Compound  Symmetry  System  Functional  Result
ordered MgSb0.5As1.5  #36  1 GPa  HSE06  maximum distance from Sb to its first-shell neighbors 2.640 angstrom; volume change -1.913 %
SbPbF7  P-1  -  r²SCAN+rVV10  maximum distance from Sb to its first-shell neighbors 1.904 angstrom
ordered LuSc3Sb0.5As3.5  #44  -1% strain applied along the [010] axis  r2SCAN  maximum distance from Sb to its first-shell neighbors 2.912 angstrom; average transverse strain 0.168 %
ordered Al0.5In0.5B4P3Sb2  #6  +2% strain applied along the [010] axis  HSE06  maximum distance from Sb to its first-shell neighbors 2.257 angstrom; average transverse strain -0.315 %
yttrium bismuth antimonide Y4BiSb3  #65  2 GPa  r2SCAN  maximum distance from Sb to its first-shell neighbors 3.089 angstrom; volume change -3.006 %
ordered In0.2Ga0.8P0.8Sb0.2  #44  -  HSE06  maximum distance from Sb to its first-shell neighbors 2.720 angstrom
AlIn5P4Sb2  #8  +0.5% strain applied along the [010] axis  r2SCAN  maximum distance from Sb to its first-shell neighbors 2.832 angstrom; average transverse strain -0.136 %
CuSn2Sb3  Cc  at 2 GPa  r2SCAN  maximum distance from Sb to its first-shell neighbors 2.840 angstrom; volume change -3.653 %
RhSbS  #31  -0.75% strain applied along the [100] axis  r2SCAN  maximum distance from Sb to its first-shell neighbors 2.562 angstrom; average transverse strain 0.219 %
strontium palladium bismuth antimonide Sr4Pd8Bi3Sb  #42  -  r2SCAN  maximum distance from Sb to its first-shell neighbors 2.726 angstrom
SbSe2  #12  +1% isotropic strain within the (001) plane  HSE06+D3  maximum distance from Sb to its first-shell neighbors 2.890 angstrom; (001) out-of-plane strain -0.577 %
ordered CsMg0.5Cd0.5Sb0.75As0.25  #42  1 GPa  r2SCAN  maximum distance from Sb to its first-shell neighbors 2.961 angstrom; volume change -4.374 %
Nb8Co4SnSb3  Cm  -1.2% biaxial strain in the (100) plane  r2SCAN  maximum distance from Sb to its first-shell neighbors 2.921 angstrom; (100) out-of-plane strain 0.768 %
InSb  Cmcm  at 2 GPa  r2SCAN  maximum distance from Sb to its first-shell neighbors 3.771 angstrom; volume change -5.789 %
AgSbS16F6  C2/c  at 0.5 GPa  r²SCAN+D3(BJ)  maximum distance from Sb to its first-shell neighbors 1.904 angstrom; volume change -3.289 %
MnSbS2Br  C2/m  -3% biaxial strain in the (001) plane  r2SCAN  maximum distance from Sb to its first-shell neighbors 2.986 angstrom; (001) out-of-plane strain 2.685 %
Sc4P2SbAsO16  #71  -2.4% strain applied along the [010] axis  r2SCAN  maximum distance from Sb to its first-shell neighbors 2.048 angstrom; average transverse strain 0.208 %
Al3In3P2N3Sb  Pmm2  +1% biaxial strain in the (100) plane  r2SCAN  maximum distance from Sb to its first-shell neighbors 2.715 angstrom; (100) out-of-plane strain -0.956 %
In5GaAs3Sb3  #25  +1.2% strain applied along the [100] axis  r2SCAN  maximum distance from Sb to its first-shell neighbors 2.837 angstrom; average transverse strain -0.317 %
Sb2O3  #11  4 GPa  r²SCAN+D3(BJ)  maximum distance from Sb to its first-shell neighbors 2.012 angstrom; volume change -11.44 %
gold tin indium antimonide AuSn4InSb4  #3  -1.5% strain applied along the [001] axis  PBEsol  maximum distance from Sb to its first-shell neighbors 3.615 angstrom